{"compound": "Sc4InAlN6", "space_group": "Pmm2", "system": "Sb substituting for N (site 1 of 6), 1 in 24", "method": "CAM-B3LYP", "theoretical largest gap near EF [eV]": 4.378, "theoretical electronic gap between occupied and empty levels [eV]": 4.378}